DFT results

We ran PBE on ordered Ni2Hf0.5Zr0.5Si2 (space group Cmmm, orthorhombic) and found that its density of states within about 0.2 eV of the Fermi level is 0.531 states/eV per atom.

We ran PBEsol on a free-standing 2D crystal of Sb2S3 (-0.5% biaxial strain in its plane) and found that its calculated band gap is 0.68 eV.

When a free-standing 2D crystal of ordered MoS1.5Se0.5 (+1.2% biaxial strain in its plane) is calculated with r2SCAN (remark: doubtful), the ionization potential is 6.06 eV.

We ran LDA on rock-salt PbTe (space group Fm-3m) (+1.2% uniaxial strain along [001]) (remark: doubtful) and found that its mean electronic relative permittivity is 32.69 and its long-wavelength refractive index (mean over directions) is 5.718. Experiment gives unstrained PbTe (Fm-3m) a refractive index of 5.64 (infrared). Experiment gives unstrained PbTe (cubic, Fm-3m) an electronic permittivity of 33.